r2SCAN meta-GGA predicts that an isolated La solute atom in hcp Hf in #194 has a solution energy of La on the Hf site of 1.18 eV, a solution energy of La on the Hf site at saturation of 1.18 eV and a La_Hf defect relaxation volume ΔV<sub>rel</sub> of 9.5 Å3.